First-principles data

| crystal | symmetry | system | theory | cell volume per atom [Å³ per atom] |
|---|---|---|---|---|
| zincblende Sn$_{0.5}$Ge$_{0.5}$ | - | - | GFN1-xTB (tight binding) | 28.3 |
| orthorhombic GaB$_3$N$_2$As$_2$ | Imm2, orthorhombic | - | PBE+D3(BJ) | 15.5 |
| trigonal NbMo$_3$C$_2$N$_2$ | P3m1, trigonal | +0.8% uniaxial strain along [11-20] | MACE-MPA-0 (machine-learned potential) | 10.5 |
| tetragonal ordered PbZr$_{0.5}$Ti$_{0.5}$O$_3$ | P4/mmm, tetragonal | at 2.5 GPa | PBE | 13.4 |
| hexagonal Nb$_2$CrN$_3$ | P$\bar{6}$m2, hexagonal | - | PBEsol | 9.8 |
| tetragonal SrAu$_2$Se$_4$ | I4$_1$/a, tetragonal | - | SevenNet-0 (machine-learned potential) | 27.4 |
| orthorhombic Ca$_2$OF$_2$ | Cmmm, orthorhombic | - | r2SCAN | 14.4 |
| tetragonal ordered W$_{0.5}$Mo$_{0.5}$S$_3$ | P4/mmm, tetragonal | - | optB88-vdW | 25.7 |